DFT results

tetragonal SrFeCoP$_{2}$ (strontium iron cobalt phosphide) [I$\bar{4}$m2, No. 119]; DFT (r2SCAN); density 5.380 g/cm³; mean distance to the nearest neighbour 2.385 Å; lattice constant a 3.723 Å; lattice constant c 11.77 Å; mean distance from Sr to its 20 nearest neighbours 3.414 Å
tetragonal Y-Au-Cd compound YAuCd [P4/mmm, No. 123]; WC; density of states within about 0.4 eV of the Fermi level 0.464 states/eV per atom
orthorhombic Pd-Ag-Au compound PdAg$_{2}$Au$_{2}$ [Pmmn, No. 59], m/n superlattice, m = 2, n = 2; hybrid DFT (HSE06) (remark: doubtful); density of states within about 0.4 eV of the Fermi level 0.249 states/eV per atom
CdAlPd2 [Fm-3m]; MS-B86bl (remark: doubtful: it includes the strain energy of another functional's geometry); energy of formation -0.62 eV/atom
orthorhombic V-Zn-Al-Ga compound VZnAlGa [Pmm2, No. 25], m/n superlattice, m = 4, n = 4; DFT (PBEsol); energy of formation -0.17 eV/atom
TaNbB3 [C2/m], 2 + 2 superlattice; DFT (r2SCAN); energy of formation -0.80 eV/atom
Hf2Zr2S7Te [Cm]; rev-vdW-DF2; density of states within about 0.4 eV of the Fermi level 0.176 states/eV per atom
VCoNiSi3 [R3m]; SevenNet-l3i5 (machine-learned potential); shear modulus (Hill average) 34.83 GPa; Young's modulus (Hill average) 98.86 GPa; elastic constant C11 247.3 GPa; elastic constant C12 182.8 GPa; elastic constant C13 172.6 GPa; elastic constant C33 283.8 GPa
orthorhombic Ir-Sn compound IrSn$_{4}$ [Ccce, No. 68]; DFT (r2SCAN); density of states within about 0.4 eV of the Fermi level 0.342 states/eV per atom
monoclinic V-Ir compound VIr$_{2}$ [C2/m, No. 12]; PET-OMAD-S (machine-learned potential); bulk modulus 310 GPa
orthorhombic AuAgCuPt$_{2}$Ba [Cccm, No. 66], m/n superlattice, m = 1, n = 1; DFT (r2SCAN); density 12.36 g/cm³; mean distance to the nearest neighbour 2.790 Å; lattice constant a 5.450 Å; lattice constant b 10.03 Å; lattice constant c 8.810 Å; mean distance from Cu to its 8 nearest neighbours 2.733 Å
Ni2AlB2 [Cmmm]; r2SCAN-L; density of states within about 0.4 eV of the Fermi level 0.255 states/eV per atom